Crystal & Space group & Theory & Remark & ΔEf [eV/atom] \\
\hline
tetragonal SnPb2SiSb4 & I-4 & SCAN & doubtful: it includes the strain energy of another functional's geometry & 0.19 \\